Task: estimate the MACE-MPA-0 (machine-learned potential) result for Sr3Sc2HfO9 (space group P-3m1).
Answer: volume 14.1 Å³ per atom

Task: estimate the EAM (force field) result for TaCu3Al (space group Cmcm) (remark: doubtful: it relaxed to a cell whose proportions differ from the given one's by over 8%).
Answer: volume 13.9 Å³ per atom

Task: estimate the MACE-MPA-0 (machine-learned potential) result for rhombohedral GePb4S4Se (space group No. 160).
Answer: volume 26.4 Å³ per atom

Task: estimate the PBEsol result for orthorhombic Ni4Pd5 (space group No. 71) (uniaxial strain ∥ [100]: +2%).
Answer: volume 12.9 Å³ per atom